r²SCAN, of the electrons alone, at long wavelengths gives ferroelectric LiNbO3 in R3c a refractive index of 2.214 and a birefringence magnitude of 0.057. Experiment gives it a refractive index of 2.2 (at 1060 nm, 298 K) and a size of the birefringence of 0.086 (single crystal, at 633 nm).